Calculated properties

vdW-DF3-opt1 run on Mo5S2Se6Te2 in P3m1 finished: volume = 20.5 Å³/atom
DFT-PBEsol run on Ga4P3As in P3m1, +1% biaxial strain in the (11-20) plane finished: volume = 21.0 Å³/atom
vdW-DF3-opt1 run on MgZrCo in Cmcm finished: volume = 18.0 Å³/atom
DFT-r2SCAN run on TiTaPtAl3 in Amm2 finished: volume = 15.6 Å³/atom